Calculated properties

| Crystal | System | Functional | Remark | Back-bond strength as mean ICOHP before modification, Cu–Cu bonds that stay intact at surface Cu bonding to 1 added N [eV] | ⟨ICOHP⟩ of intact Cu–Cu backbonds, after modification, surface Cu with 1 added N [eV] |
|---|---|---|---|---|---|
| N-covered Cu(100) at a coverage of 3.9 N atoms/nm², starting from the clean surface | in-plane supercell area: 1.01 nm2 | r2SCAN+rVV10 | from a provisional projection | -0.86 | -0.73 |